Computed values

compound	symmetry	system	functional	calculated smallest direct gap [eV]	measured
H	Cmmm, no. 65	shear strain of +2.25% between the [010] and [100] directions	r2SCAN+D3(BJ)	9.483	unstrained H2 (solid, P63/mmc): band gap = 15.0 eV (solid molecular hydrogen)